DFT results

LDA gives BiTeF (space group P63mc) a formation energy per atom of -1.2 eV/atom.

r2SCAN+rVV10 gives molybdomenite (lead selenite) a lowest Γ-point phonon frequency excluding acoustic modes (imaginary reported as negative) of 54.38 cm-1.